Computed values

We ran r2SCAN+rVV10 on a single W adatom on Mo(110) with 0.25 ML Pt substituted into the top layer (remark: the added element's arrangement is assumed) and found that its d_min(adatom–Mo) at the lowest-energy adsorption site is 2.42 angstrom, its height above the topmost atom of the clean surface at the most stable adsorption site is 1.61 angstrom, its QTAIM (Bader) charge at the minimum-energy site is 0.08 e and its abs(ms) of the adatom from Hirshfeld partitioning, lowest-energy adsorption site is 0.00 μ_B.